DFT results

Formula  Symmetry  Case  Theory  Remark  Bulk modulus [GPa]  expt.
ZrFePd2  I4/mmm  -  r2SCAN  -  161  -
KAuCl4  C2/c  -  MACE-MPA-0 (machine-learned potential)  -  12  -
Ca2Fe2Ga2C  C2/m  -  PET-OMat-S (machine-learned potential)  -  60  -
Pb5SSe4  C2/m  -  GFN1-xTB (tight binding)  -  101  -
intermetallic SrNi2Ga5  Immm, orthorhombic  -  PBEsol  -  82  -
Ti4Rh4As3P  Pm, monoclinic  -  PET-OMat-S (machine-learned potential)  -  180  -
intermetallic MgNiGa5  P4/mmm, tetragonal  -  SevenNet-0 (machine-learned potential)  -  64  -
tantalum selenide (Ta5Se4)  I4/m, tetragonal  -  PBEsol  -  146  -
K4BeAsP  R3m, rhombohedral  -  PET-OMat-S (machine-learned potential)  -  16  -
YSeCl  Pmmn, orthorhombic  -  MACE-MPA-0+D3(BJ) (machine-learned potential)  -  27  -
intermetallic CoNi4  I4/mmm, tetragonal  -  SevenNet-l3i5 (machine-learned potential)  -  220  -
tantalum ditelluride (TaTe2)  R3m, rhombohedral  at 6 GPa  rVV10  -  74  -
Rb2MnBr4  I4/mmm  -  r2SCAN  not the ground state  19  -
intermetallic Ag2NiCu2Al5  Cm, monoclinic  -  MACE-MPA-0 (machine-learned potential)  -  102  -
simple cubic bismuth  Pm-3m, cubic  -  MACE-MPA-0 (machine-learned potential)  -  41  Bi (trigonal, R-3m): bulk modulus 32.5 GPa (single crystal, 300 K, Reuss value from single-crystal elastic constants)
ZrInAl2  P4/mmm  -  vdW-DF2  -  72  -
intermetallic Ta6Pd7  R-3m, rhombohedral  on the lattice of Ta6Ni7  r2SCAN  -  474  -
Nb3Si2  P4/mbm  -  PET-OMat-S (machine-learned potential)  -  187  -
kesterite Cu2ZnGeS4  I-4  -  r2SCAN  -  83  -
vanadium iridium niobium oxide (VIr2NbO8)  Cmm2, orthorhombic  -  PET-OMat-S (machine-learned potential)  -  222  -
xenon (Xe)  P63/mmc, hexagonal  -  SevenNet-l3i5+D3(BJ) (machine-learned potential)  -  7  bulk modulus 4.3 GPa (hcp, high-pressure phase)
Ti4MnPd3  P4/mmm  -  HSE06  -  170  -
Au4Ag4Ge  I4/mmm  -  MACE-MPA-0 (machine-learned potential)  -  95  -
indium arsenide (InAs)  P63/mmc, hexagonal  -  BLYP  -  45  InAs (zincblende, F-43m): bulk modulus 57.9 GPa